DFT results

Within DFT-PBEsol, the (010) surface of Al2GaP2As [Imm2] (17.6 Å film) is found to have an E_vac − E_VBM of 5.31 eV.